GaAl₂P₃ (P3m1); PET-OMat-S (machine-learned potential); formation energy: -0.6 eV/atom